PuZrF7 (P2_1, no. 4) by r²SCAN+U -> abs(m_spin) on Pu (SOC) 4.24 μB, spin contribution to the total magnetic moment with SOC 4.86 μB per formula unit
PuZn2P2 (P-3m1, no. 164) by r2SCAN meta-GGA -> abs(m_spin) on Pu (SOC) 4.88 μB, spin contribution to the total magnetic moment with SOC 5.76 μB per formula unit
Na2PaSnSe4 (P2/m, no. 10) by r²SCAN+rVV10 -> abs(m_spin) on Pa (SOC) 0.79 μB, spin contribution to the total magnetic moment with SOC 0.94 μB per formula unit
Rb2CaPaSe4 (P2/m) by r²SCAN+rVV10 -> abs(m_spin) on Pa (SOC) 0.89 μB
Ni15PtGe4 (P4/mmm, no. 123) by r2SCAN meta-GGA -> abs(m_spin) on Pt (SOC) 0.33 μB, spin contribution to the total magnetic moment with SOC 4.15 μB per formula unit
AuGa2Cl8 (C2/m) by r²SCAN+rVV10 -> abs(m_spin) on Au (SOC) 0.45 μB
Co2Rh3Ir3 (Immm, no. 71) by r2SCAN meta-GGA -> abs(m_spin) on Co (SOC) 2.04 μB, spin contribution to the total magnetic moment with SOC 4.78 μB per formula unit
Sr2WMoO6 (P2_1/c, no. 14) by r²SCAN+U -> abs(m_spin) on W (SOC) 0.40 μB, abs(m_spin) on Mo (SOC) 1.62 μB